DFT results

TiSi₂ [Cmcm], C49 phase (a < c < b setting), uniaxial tensile stress along [001], all other stress components relaxed
functional: DFT-r2SCAN
remark: past the first instability in r2SCAN
length of the most stretched Si–Si bond at 15% tensile strain: 2.661 Å
length of the most stretched Si–Si bond at 17.5% tensile strain: 2.688 Å
length of the most stretched Si–Si bond at 20% tensile strain: 2.715 Å
length of the most stretched Si–Si bond at 22.5% tensile strain: 2.738 Å